DFT results

1. potassium iron oxide KFe4O7 (P312), element: K: derived from the filling of voids (a learned potential's choice of filling) K insertion capacity 65 mAh/g